Simulation summary

Compound  Space group  Theory  Remark  Result
C24H30O18P6Tb2  P-1  r2SCAN+rVV10  -  shortest H–O bond length 0.99 Å; shortest H–C bond length 1.08 Å; shortest C–C bond length 1.39 Å; shortest P–O bond length 1.51 Å; shortest Tb–O bond length 2.21 Å
K2Be3Se4  P2/c  r2SCAN shifted to the HSE06 gap  -  direct absorption edge (α = 1 μm⁻¹) 4.66 eV; computed absorption onset energy minus bandgap 0.68 eV; direct absorption edge (α = 10 μm⁻¹) 5.04 eV; linear absorption coefficient (direct transitions, 589 nm) 0.00 per μm; maximum theoretical PV efficiency for a 0.5-micrometer-thick absorber (direct absorption only) 0.0 %
Ti6PtTe2  P-62m  DFT (r2SCAN)  -  compression modulus 133 GPa
Na2PaTaN4  P2/m  DFT (r2SCAN)  -  principal EFG component Vzz at the Pa site 64.0 ×10²¹ V/m²; ηQ(Pa) 0.53; principal EFG component Vzz at the Ta site -23.3 ×10²¹ V/m²; ηQ(Ta) 0.72; size of the Ta NMR quadrupolar coupling CQ 1786 MHz; max. NQR freq. (Ta) 362 MHz
La2MnScS5  Cmc2_1  DFT (r2SCAN)  metallic, and in good metals electrons carry most of the heat  Pugh's ratio B/G 2.05; speed of sound (longitudinal) 5.18 km/s; vt 2.82 km/s; mean sound speed 3.15 km/s; Debye temperature (ΘD) 336 K; κph,min 0.77 W/(m·K)
Cr3Al  Pm-3n  DFT (r2SCAN)  -  unscreened plasma frequency 1.75 eV; RMS Fermi velocity 2.13 ×10⁵ m/s; bulk resistivity × electron mean free path 36.4 ×10⁻¹⁶ Ω m²
BaMgF6  C2/m  DFT (r2SCAN)  -  compression modulus 56 GPa
Fr2NaRh3F12  R-3m  DFT (r2SCAN)  -  shortest Rh–F bond length 1.96 Å; shortest Na–F bond length 2.25 Å; shortest Fr–F bond length 3.12 Å
La6SbAs3S2  C2/m  r2SCAN+rVV10  -  ΔHf -1.99 eV/atom
schafarzikite-type ZnSb2O4  -  DFT (r2SCAN)  -  ⟨q_Bader⟩(Zn) 1.39 e; ⟨q_Bader⟩(Sb) 1.90 e; ⟨q_Bader⟩(O) -1.30 e
Ca3CuIn3Sn2  P-62m  DFT (r2SCAN)  -  second-order elastic constant C11 90.2 GPa; second-order elastic constant C12 36.2 GPa; second-order elastic constant C13 26.6 GPa; second-order elastic constant C33 91.3 GPa; second-order elastic constant C44 38.3 GPa
Ag2Sb2S5  P-1  DFT (r2SCAN)  -  me* at 7° from [111] 0.088 m₀; electron effective mass me* at 7° from a 0.41 m₀; me* at 13° from [01−1] 1.5 m₀
huntite-type LuAl3(BO3)4  -  DFT (r2SCAN)  -  density of states effective mass for electrons 4.6 m₀; NC (300 K) 2.5e+20 per cm³; energy separation to the next conduction band 0.47 eV; valence-band hole effective mass 32 m₀; mdh* 23 m₀; NV (300 K) 2.8e+21 per cm³
dhcp Pd  P63/mmc  DFT (r2SCAN)  -  ε2 at 3 eV excluding the intraband (Drude) term 11; ε2 at 5 eV excluding the intraband (Drude) term 5.2
C14H12ClNO3  P-1  r2SCAN+rVV10  -  energy above the convex hull 246 meV atom⁻¹; cohesive energy per atom 5.08 eV/atom; crystallographic density Dx 1.57 g/cm³
MgRhGe  Pnma  DFT (r2SCAN)  -  ε2 at 3 eV excluding the intraband (Drude) term 10; ε2 at 5 eV excluding the intraband (Drude) term 7.7